r²SCAN+rVV10 run on α-cristobalite SiO2(101) with a single-silanol density of 4.9 nm⁻², reaction O-WF5* + H2S → O-WF4(SH)* + HF (co-reactant's ligand exchange; following O-H* + WF6 → O-WF5* + HF; the grafted W is bonded to one O of the surface), 1.63 nm² supercell finished: highest occupied level of the slab (before the step, relative to vacuum) = -8.51 eV, lowest unoccupied level of the slab (before the step, relative to vacuum) = -5.16 eV, change in the cell's outward dipole (at the transition state, from the surface before the step) = -0.42 e Å